| Compound | Space group | System | Method | Remark | Result |
|---|---|---|---|---|---|
| trigonal Co2 Mo4 Ta3 | #164 | - | PBEsol | - | formation energy from the elements 0.15 eV/atom |
| monoclinic La8 O1 Pd2 S3 Se2 | #12 | at 3 GPa | SevenNet-0 (machine-learned potential) | - | cell volume per atom 25.1 Å3/atom |
| tetragonal Ge1 In2 Mg1 N4 | #121 | - | M06-SX | - | calculated VBM–CBM gap 2.33 eV |
| cubic Mn1 Pt4 Sc1 | #216 | - | LDA | doubtful: it includes the strain energy of another functional's geometry | formation energy from the elements -0.40 eV/atom |